A Ga atom (bonded to 4 O; 3.67 Å from the defect) at an O vacancy holding one H (charge -1; as H on metal; the missing O was bonded to 1 In and 3 Ga; nearest metals Ga at 2.0 Å, Ga at 2.2 Å, Ga at 2.5 Å, In at 2.5 Å and In at 2.9 Å) in amorphous form of InGaZnO4 was studied in r²SCAN (remark: such values missed their lab check; a learned potential made the glass; metals trap two of the electrons, and in HSE06 such forms are almost never as stable as charge +1), where its ⁷¹Ga quadrupole coupling C_Q (eQV_zz/h) equals 18.3 MHz and its ηQ equals 0.88.